r2SCAN run on IrAc2CaO6 (P2_1/c, No. 14) finished: E_form = -2.79 eV per atom
r2SCAN run on Pb2CdMgNa4 (P-6m2, No. 187) finished: shortest Cd–Pb bond length = 2.94 Å, shortest Mg–Pb bond length = 2.94 Å, shortest Na–Pb bond length = 3.36 Å